{"formula": "α-aluminium oxide", "case": "vacancy–Ca complex (V_O–Ca_Al), charge +1, atom: O with 3 Al at 1.82 to 1.90 Å and 1 Ca at 2.49 Å, 2.5 Å from the defect", "xc": "r2SCAN", "Bader charge of O (ground state) [e]": -1.64, "change in the Bader charge of O (from the perfect crystal) [e]": 0.03}